When monoclinic Lu4Se5S [Pm, no. 6] is calculated with DD-RSH-CAM, the calculated lowest direct bandgap is 2.786 eV.